At the MS-B86bl level, AuCl<sub>6</sub>Zr (space group P-1) (remark: doubtful: it includes the strain energy of another functional's geometry) shows a formation energy per atom of -1.00 eV per atom.
According to r2SCAN meta-GGA, AuCu<sub>4</sub> (space group I4/mmm) has a computed energy gap of 0.00 eV.